Crystal & Case & Method & Mean anion displacement relative to the cations [angstrom] & Effective anion charge averaged over the switching path [e] \\
\hline
polar orthorhombic (Pca21) HfO2 with Ce on 6.25% of the cation sites & (111) film at +1% biaxial strain, one quasi-random Hf30Ce2O64 cell, uniform polarization reversal through the tetragonal structure & r²SCAN+rVV10 & 0.542 & -1.93 \\